Simulation summary

Within r²SCAN+SOC, orthorhombic Ga1 Pd1 Y1(001) (Pnma, no. 62) (film thickness 15.0 Å) (remark: doubtful: it includes the strain energy of another functional's geometry) is found to have a surface energy γ of 1.57 J m⁻².